[r2SCAN-D4//ωB97X-D3(BJ)] reaction of NbCl5 with CH3SH to form Nb(CH3S)Cl4 and HCl in the gas phase (remark: the same calculation in ωB97M-V missed its lab check on transition metals' reaction enthalpies): enthalpy of reaction at 298 K = 10.6 kJ mol⁻¹
[CCSD(T)//ωB97X-D3(BJ)] the gas-phase protolysis Ti(NH2)3F + NH3 → Ti(NH2)4 + HF (remark: the same calculation in ωB97M-V missed its lab check on transition metals' reaction enthalpies): enthalpy of reaction at 298 K = 108.2 kJ mol⁻¹
[CCSD(T)//ωB97X-D3(BJ)] reaction of Rh(CH2CHCH2)(CO)2 with PH3 to form Rh(PH2)(CO)2 and CH3CHCH2 in the gas phase (remark: the same calculation in ωB97M-V missed its lab check on transition metals' reaction enthalpies): enthalpy of reaction at 298 K = 76.7 kJ mol⁻¹
[PBE0-D3(BJ)//ωB97X-D3(BJ)] gas-phase protolysis MnCp2 + HCOOH → Mn(HCOO)Cp + CpH (remark: the same calculation in ωB97M-V missed its lab check on transition metals' reaction enthalpies; a ground state's spin is unsure): enthalpy of reaction at 298 K = -30.1 kJ mol⁻¹
[r2SCAN-D4//ωB97X-D3(BJ)] the gas-phase abstraction Rh(Me-amd)(CO)2 + O → Rh(CH3NC(CH2)NCH3)(CO)2 + OH, Me-amd: N,N'-dimethylacetamidinate (remark: the same calculation in ωB97M-V missed its lab check on transition metals' reaction enthalpies): enthalpy of reaction at 298 K = -57.2 kJ mol⁻¹
[CCSD(T)//ωB97X-D3(BJ)] the gas-phase protolysis AlH(CH3)(OH) + H2O → AlH(OH)2 + CH4: enthalpy of reaction at 298 K = -141.7 kJ mol⁻¹
[CCSD(T)//ωB97X-D3(BJ)] ligand-exchange pathway from RuH2Cl2 + SiH4 to RuH3Cl + SiH3Cl in the gas phase (remark: not checked against measurements; a species has a lower, rearranged form; a species is a high-lying singlet, not what would really form): enthalpy of reaction at 298 K = 31.8 kJ mol⁻¹
[PW6B95-D3(BJ)//ωB97X-D3(BJ)] the gas-phase reaction HfCp2Cl2 + Si(NH2)4 → Hf(NH2)CpCl2 + Si(NH2)3(cyclo[CHCHCHCHCH]), second reactant: a molecular model of an amino group; surface modeled: silicon nitride (remark: not checked against measurements): enthalpy of reaction at 298 K = 130.4 kJ mol⁻¹
[PW6B95-D3(BJ)//ωB97X-D3(BJ)] ligand-exchange pathway from AlH(CH3)2 + SiF4 to AlH(CH3)F + SiF3CH3 in the gas phase (remark: not checked against measurements): enthalpy of reaction at 298 K = -69.4 kJ mol⁻¹
[ωB97M-V//ωB97X-D3(BJ)] the gas-phase protolysis BI2CH3 + HI → BI3 + CH4: enthalpy of reaction at 298 K = -33.7 kJ mol⁻¹, Δ_rG(100 °C, 1 bar) = -24.3 kJ mol⁻¹, Δ_rG(200 °C, 1 bar) = -21.7 kJ mol⁻¹, Δ_rG(300 °C, 1 bar) = -18.9 kJ mol⁻¹, Δ_rG(400 °C, 1 bar) = -16.0 kJ mol⁻¹
[ωB97M-V//ωB97X-D3(BJ)] oxidative addition of HBr to Ir(acac)(CO) to form IrH(acac)Br(CO) in the gas phase, acac: acetylacetonate (remark: this method missed its lab check on transition metals' reaction enthalpies): enthalpy of reaction at 298 K = -222.6 kJ mol⁻¹, Δ_rG(100 °C, 1 bar) = -168.1 kJ mol⁻¹, Δ_rG(200 °C, 1 bar) = -153.0 kJ mol⁻¹, Δ_rG(300 °C, 1 bar) = -138.1 kJ mol⁻¹, Δ_rG(400 °C, 1 bar) = -123.1 kJ mol⁻¹
[r2SCAN-D4//ωB97X-D3(BJ)] the gas-phase protolysis HfCl4 + CH3CH2OH → Hf(CH3CH2O)Cl3 + HCl (remark: the same calculation in ωB97M-V missed its lab check on transition metals' reaction enthalpies): enthalpy of reaction at 298 K = -6.5 kJ mol⁻¹
[r2SCAN-D4//ωB97X-D3(BJ)] gas-phase reaction MoO2(acac)2 + SiH(NH2)3 → MoH(O)2(acac) + Si(NH2)3(OC(CH3)(CHC(O)(CH3))), second reactant: a molecular model of a hydride on nitride; surface modeled: silicon nitride; acac: acetylacetonate (remark: not checked against measurements): enthalpy of reaction at 298 K = 58.3 kJ mol⁻¹
[ωB97M-V//ωB97X-D3(BJ)] Sc(N(CH3)2)3 + Si2H6 → Sc(N(CH3)2)2(SiH3) + SiH3N(CH3)2 (silylation, gas phase) (remark: not checked against measurements): enthalpy of reaction at 298 K = 39.5 kJ mol⁻¹, Δ_rG(100 °C, 1 bar) = 28.1 kJ mol⁻¹, Δ_rG(200 °C, 1 bar) = 25.3 kJ mol⁻¹, Δ_rG(300 °C, 1 bar) = 22.6 kJ mol⁻¹, Δ_rG(400 °C, 1 bar) = 19.9 kJ mol⁻¹
[ωB97M-V//ωB97X-D3(BJ)] reaction of MoCl2I3 with HI to form MoClI4 and HCl in the gas phase (remark: this method missed its lab check on transition metals' reaction enthalpies): enthalpy of reaction at 298 K = -4.7 kJ mol⁻¹, Δ_rG(100 °C, 1 bar) = 1.6 kJ mol⁻¹, Δ_rG(200 °C, 1 bar) = 3.7 kJ mol⁻¹, Δ_rG(300 °C, 1 bar) = 5.8 kJ mol⁻¹, Δ_rG(400 °C, 1 bar) = 7.9 kJ mol⁻¹
[PW6B95-D3(BJ)//ωB97X-D3(BJ)] reaction of Sn(OH)Cl3 with H2O to form Sn(OH)2Cl2 and HCl in the gas phase: enthalpy of reaction at 298 K = 56.4 kJ mol⁻¹
[PW6B95-D3(BJ)//ωB97X-D3(BJ)] reaction of YCl3 with HI to form YCl2I and HCl in the gas phase (remark: the same calculation in ωB97M-V missed its lab check on transition metals' reaction enthalpies): enthalpy of reaction at 298 K = 7.1 kJ mol⁻¹
[CCSD(T)//ωB97X-D3(BJ)] the gas-phase protolysis Ta(NH2)2F3 + NH3 → Ta(NH2)3F2 + HF (remark: the same calculation in ωB97M-V missed its lab check on transition metals' reaction enthalpies): enthalpy of reaction at 298 K = 83.6 kJ mol⁻¹
[ωB97M-V//ωB97X-D3(BJ)] the gas-phase protolysis RhCl(CO)2 + CH3SH → Rh(CH3S)(CO)2 + HCl (remark: this method missed its lab check on transition metals' reaction enthalpies): enthalpy of reaction at 298 K = 5.0 kJ mol⁻¹, Δ_rG(100 °C, 1 bar) = 19.0 kJ mol⁻¹, Δ_rG(200 °C, 1 bar) = 22.8 kJ mol⁻¹, Δ_rG(300 °C, 1 bar) = 26.4 kJ mol⁻¹, Δ_rG(400 °C, 1 bar) = 30.0 kJ mol⁻¹
[PW6B95-D3(BJ)//ωB97X-D3(BJ)] gas-phase reaction of TiF4 with CH3C(O)OH to form Ti(CH3C(O)O)F3 by proton transfer and HF elimination (remark: the same calculation in ωB97M-V missed its lab check on transition metals' reaction enthalpies): enthalpy of reaction at 298 K = 23.7 kJ mol⁻¹
[PBE0-D3(BJ)//ωB97X-D3(BJ)] the gas-phase abstraction Sn(CH3)4 + H → Sn(CH2)(CH3)3 + H2: enthalpy of reaction at 298 K = 1.2 kJ mol⁻¹
[PW6B95-D3(BJ)//ωB97X-D3(BJ)] bimolecular oxidative-addition reaction between Ni(CO)3(g) and HBr(g) producing NiHBr(CO)3(g) (remark: the same calculation in ωB97M-V missed its lab check on transition metals' reaction enthalpies): enthalpy of reaction at 298 K = 2.9 kJ mol⁻¹
[PBE0-D3(BJ)//ωB97X-D3(BJ)] gas-phase reaction of In(CH3)3 with CH3C(O)OH to form In(CH3C(O)O)(CH3)2 by proton transfer and CH4 elimination: enthalpy of reaction at 298 K = -155.5 kJ mol⁻¹
[ωB97M-V//ωB97X-D3(BJ)] ligand-exchange pathway from Al(CH3)2Cl + BCl3 to Al(CH3)Cl2 + BCl2CH3 in the gas phase (remark: not checked against measurements): enthalpy of reaction at 298 K = -96.4 kJ mol⁻¹, Δ_rG(100 °C, 1 bar) = -98.6 kJ mol⁻¹, Δ_rG(200 °C, 1 bar) = -99.1 kJ mol⁻¹, Δ_rG(300 °C, 1 bar) = -99.4 kJ mol⁻¹, Δ_rG(400 °C, 1 bar) = -99.8 kJ mol⁻¹
[PW6B95-D3(BJ)//ωB97X-D3(BJ)] gas-phase reaction (cod)Rh(acac) + SiH2Cl2 → (cod)Rh(SiHCl2) + acacH, Hacac: acetylacetone (enol), acac: acetylacetonate, cod: 1,5-cyclooctadiene (remark: not checked against measurements; an atom bridges the metal and another atom in the product): enthalpy of reaction at 298 K = 81.6 kJ mol⁻¹
[ωB97M-V//ωB97X-D3(BJ)] ligand-exchange pathway from WCl5 + GeH4 to WHCl4 + GeH3Cl in the gas phase (remark: not checked against measurements; strong spin-orbit coupling is left out): enthalpy of reaction at 298 K = 13.4 kJ mol⁻¹, Δ_rG(100 °C, 1 bar) = 0.0 kJ mol⁻¹, Δ_rG(200 °C, 1 bar) = -3.6 kJ mol⁻¹, Δ_rG(300 °C, 1 bar) = -7.2 kJ mol⁻¹, Δ_rG(400 °C, 1 bar) = -10.8 kJ mol⁻¹
[PBE0-D3(BJ)//ωB97X-D3(BJ)] gas-phase oxidative addition Pt(CH3)2(cod) + SiH2Cl2 → Pt(SiH2Cl)(CH3)2(cod)Cl, cod: 1,5-cyclooctadiene (remark: the same calculation in ωB97M-V missed its lab check on transition metals' reaction enthalpies): enthalpy of reaction at 298 K = 26.6 kJ mol⁻¹
[ωB97M-V//ωB97X-D3(BJ)] ligand-exchange pathway from Si(CH3)3(OCH3) + Al(CH3)3 to Si(CH3)4 + Al(CH3O)(CH3)2 in the gas phase (remark: not checked against measurements): enthalpy of reaction at 298 K = -36.6 kJ mol⁻¹, Δ_rG(100 °C, 1 bar) = -30.3 kJ mol⁻¹, Δ_rG(200 °C, 1 bar) = -29.2 kJ mol⁻¹, Δ_rG(300 °C, 1 bar) = -28.1 kJ mol⁻¹, Δ_rG(400 °C, 1 bar) = -27.0 kJ mol⁻¹
[ωB97M-V//ωB97X-D3(BJ)] gas-phase reaction Ru(acac)2(CO) + cyclo[NHSiH2NHSiH2] → RuH(cyclo[NSiH2NHSiH2])(acac)2(CO), second reactant: a molecular model of a silazane ring of two Si; surface modeled: silicon nitride; acac: acetylacetonate (remark: not checked against measurements; the pair has a much lower bound form, so the molecule may stay on the site instead; the product's new H bridges the metal and a ligand's carbon; a structure keeps a stray imaginary mode; a species has a lower, rearranged form; the path may end in a higher isomer of the product): enthalpy of reaction at 298 K = 93.4 kJ mol⁻¹, Δ_rG(100 °C, 1 bar) = 165.7 kJ mol⁻¹, Δ_rG(200 °C, 1 bar) = 185.8 kJ mol⁻¹, Δ_rG(300 °C, 1 bar) = 205.9 kJ mol⁻¹, Δ_rG(400 °C, 1 bar) = 225.8 kJ mol⁻¹